Simulation summary

(101)-oriented InNaTe4Zn2 surface (space group I-42m, tetragonal) by r²SCAN+rVV10 -> ionization potential 5.15 eV